Computed values

Within PBEsol, orthorhombic Mg₃ZnF₈ [Immm] is found to have a ZnF₂–MgF₂ mixing energy (P42/mnm endmembers as reference) of 1.333 meV atom⁻¹.